compound  symmetry  case  theory  result
In3BiTe4  I4/mmm  -  r2SCAN+SOC  electronic density of states near the Fermi level (within about 0.4 eV) 0.446 states/eV per atom
TiRhP  P31m  Se substituting for P (next to 6 Rh and 3 Ti), 1 in 9  r2SCAN+D3(BJ)-ATM  ΔE$_{sub}$ 1.44 eV